First-principles data

Mg1 Sr2 Te3 in P-3m1 by DFT (r2SCAN) => formation energy -1.7 eV/atom